DFT (r2SCAN) run on NaYbIrH6 in F-43m finished: mean Na Bader volume = 8.4 Å³, mean Yb Bader volume = 16.0 Å³, mean Ir Bader volume = 18.9 Å³, mean H Bader volume = 7.9 Å³
r2SCAN+U run on Cu1 F3 Li1 in Cc, monoclinic finished: mean Li Bader volume = 3.0 Å³, mean Cu Bader volume = 8.9 Å³, mean F Bader volume = 13.3 Å³
DFT (r2SCAN) run on FeGa₃ (iron trigallide) in P4₂/mnm, tetragonal finished: mean Fe Bader volume = 13.2 Å³, mean Ga Bader volume = 16.3 Å³
DFT (r2SCAN) run on Ti3VC4 in I4/mmm finished: mean Ti Bader volume = 7.6 Å³, mean V Bader volume = 7.9 Å³, mean C Bader volume = 11.9 Å³
DFT (r2SCAN) run on Al1 Ga2 Hf6 in P6̄2m, hexagonal finished: mean Hf Bader volume = 18.4 Å³, mean Ga Bader volume = 23.8 Å³, mean Al Bader volume = 21.9 Å³
DFT (r2SCAN) run on Pd9 Ta2 Zn1 in P4/mmm, tetragonal finished: mean Ta Bader volume = 12.8 Å³, mean Pd Bader volume = 15.8 Å³, mean Zn Bader volume = 11.9 Å³
DFT (r2SCAN) run on F14 Sr4 Zn3 in P6̄2m, hexagonal finished: mean Sr Bader volume = 16.0 Å³, mean Zn Bader volume = 8.8 Å³, mean F Bader volume = 13.7 Å³
DFT (r2SCAN) run on LaCeAg2O2Se2 in P4mm finished: mean Ag Bader volume = 19.1 Å³, mean La Bader volume = 19.7 Å³, mean Ce Bader volume = 19.2 Å³, mean O Bader volume = 13.1 Å³, mean Se Bader volume = 27.8 Å³
DFT (r2SCAN) run on Ga3 N3 Sc2 Zr4 in C2/c, monoclinic finished: mean Sc Bader volume = 10.5 Å³, mean Zr Bader volume = 14.3 Å³, mean Ga Bader volume = 25.0 Å³, mean N Bader volume = 13.0 Å³
DFT (r2SCAN) run on NaLaP4O12 in P21/c finished: mean Na Bader volume = 9.2 Å³, mean La Bader volume = 18.1 Å³, mean P Bader volume = 2.8 Å³, mean O Bader volume = 16.4 Å³
r2SCAN+U+rVV10 run on Br6 Co1 Zn2 in Ibam, orthorhombic finished: mean Zn Bader volume = 13.7 Å³, mean Co Bader volume = 13.8 Å³, mean Br Bader volume = 37.7 Å³
DFT (r2SCAN) run on Ca2 F8 Rh1 in C2/m, monoclinic finished: mean Ca Bader volume = 11.4 Å³, mean Rh Bader volume = 10.4 Å³, mean F Bader volume = 14.3 Å³
r2SCAN+rVV10 run on Co2TaTe6 in C2/m finished: mean Co Bader volume = 11.9 Å³, mean Ta Bader volume = 15.3 Å³, mean Te Bader volume = 31.3 Å³
DFT (r2SCAN) run on Ba3 Ga4 Ir2 in C2/m, monoclinic finished: mean Ba Bader volume = 28.0 Å³, mean Ir Bader volume = 27.5 Å³, mean Ga Bader volume = 24.2 Å³
DFT (r2SCAN) run on Ce2 Pa1 S6 in Immm, orthorhombic finished: mean Ce Bader volume = 18.8 Å³, mean Pa Bader volume = 18.5 Å³, mean S Bader volume = 26.1 Å³
r2SCAN+rVV10 run on C16H17ClO in P-1 finished: mean C Bader volume = 9.1 Å³, mean H Bader volume = 6.3 Å³, mean O Bader volume = 19.4 Å³, mean Cl Bader volume = 29.9 Å³
DFT (r2SCAN) run on LiCdBO₃ (lithium cadmium borate) in P1̄, triclinic finished: mean Li Bader volume = 2.9 Å³, mean Cd Bader volume = 15.5 Å³, mean B Bader volume = 1.5 Å³, mean O Bader volume = 15.3 Å³
DFT (r2SCAN) run on Au1 O1 Sc3 in I4/mcm, tetragonal finished: mean Sc Bader volume = 11.3 Å³, mean Au Bader volume = 36.9 Å³, mean O Bader volume = 12.0 Å³
DFT (r2SCAN) run on AgHgGe2O6 in C2/c finished: mean Ag Bader volume = 15.3 Å³, mean Hg Bader volume = 19.9 Å³, mean Ge Bader volume = 8.1 Å³, mean O Bader volume = 14.6 Å³
DFT (r2SCAN) run on Fe2Ni2Pd2Pt in C2/m finished: mean Fe Bader volume = 10.2 Å³, mean Ni Bader volume = 11.3 Å³, mean Pd Bader volume = 15.3 Å³, mean Pt Bader volume = 18.1 Å³
DFT (r2SCAN) run on Al11 Ir1 Y1 in C2/m, monoclinic finished: mean Y Bader volume = 16.5 Å³, mean Ir Bader volume = 39.0 Å³, mean Al Bader volume = 14.6 Å³
r2SCAN+rVV10 run on BCl₃ (boron trichloride) in P6₃/m, hexagonal finished: mean B Bader volume = 3.1 Å³, mean Cl Bader volume = 31.9 Å³
DFT (r2SCAN) run on Ca1 Pd7 Sb2 in I4/mmm, tetragonal finished: mean Ca Bader volume = 11.5 Å³, mean Pd Bader volume = 19.3 Å³, mean Sb Bader volume = 18.7 Å³
DFT (r2SCAN) run on NaYbP2S6 in P-1 finished: mean Na Bader volume = 10.3 Å³, mean Yb Bader volume = 15.0 Å³, mean P Bader volume = 10.6 Å³, mean S Bader volume = 29.9 Å³